Calculated properties

crystal, space group, theory, result
PdSrC4, P6/mmm, "r2SCAN, harmonic", "lowest optical phonon at Γ (negative if imaginary) by r2SCAN 43 cm⁻¹; highest phonon at Γ without the LO shift by r2SCAN 1419 cm⁻¹; lowest phonon among the waves that double the cell (negative if imaginary) by r2SCAN 19 cm⁻¹; most imaginary phonon (negative, or 0 if there is none) by r2SCAN 0 cm⁻¹; top of the phonon spectrum by r2SCAN 1575 cm⁻¹; mean phonon frequency by r2SCAN 630 cm⁻¹"
Mo4V2N7, P6_3mc, "r2SCAN, harmonic", "lowest optical phonon at Γ (negative if imaginary) by r2SCAN 51 cm⁻¹; highest phonon at Γ without the LO shift by r2SCAN 1137 cm⁻¹; lowest phonon among the waves that double the cell (negative if imaginary) by r2SCAN 26 cm⁻¹; most imaginary phonon (negative, or 0 if there is none) by r2SCAN 0 cm⁻¹; top of the phonon spectrum by r2SCAN 1137 cm⁻¹; mean phonon frequency by r2SCAN 441 cm⁻¹"
PtGe3O8, P-42_1m, "r2SCAN, harmonic", "lowest optical phonon at Γ (negative if imaginary) by r2SCAN 114 cm⁻¹; highest phonon at Γ without the LO shift by r2SCAN 863 cm⁻¹; lowest phonon among the waves that double the cell (negative if imaginary) by r2SCAN 54 cm⁻¹; most imaginary phonon (negative, or 0 if there is none) by r2SCAN 0 cm⁻¹; top of the phonon spectrum by r2SCAN 882 cm⁻¹; mean phonon frequency by r2SCAN 445 cm⁻¹"
Co3UB2, P6/mmm, "r2SCAN, harmonic", "lowest optical phonon at Γ (negative if imaginary) by r2SCAN 129 cm⁻¹; highest phonon at Γ without the LO shift by r2SCAN 619 cm⁻¹; lowest phonon among the waves that double the cell (negative if imaginary) by r2SCAN -84 cm⁻¹; most imaginary phonon (negative, or 0 if there is none) by r2SCAN -84 cm⁻¹; top of the phonon spectrum by r2SCAN 694 cm⁻¹"